Calculated properties

monoclinic C8H8BrNO2 [P21/c] by r2SCAN+rVV10 -> shortest C–H distance 1.08 angstrom, shortest C–O distance 1.22 angstrom, shortest C–N distance 1.33 angstrom, nearest-neighbour C–C distance 1.38 angstrom, shortest C–Br distance 1.90 angstrom
C14H10BrN3O3 [P1] by r2SCAN+rVV10 -> shortest H–N distance 1.03 angstrom, shortest C–H distance 1.08 angstrom, shortest C–O distance 1.23 angstrom, shortest O–N distance 1.23 angstrom, shortest C–N distance 1.29 angstrom, nearest-neighbour C–C distance 1.38 angstrom
tetragonal CsBrCl [I4/mmm] by r2SCAN+rVV10 -> nearest-neighbour Br–Br distance 2.45 angstrom, shortest Br–Cl distance 2.82 angstrom, shortest Cs–Cl distance 3.41 angstrom
hexagonal Yb7Au3 [P63mc] by r2SCAN -> shortest Yb–Au distance 2.93 angstrom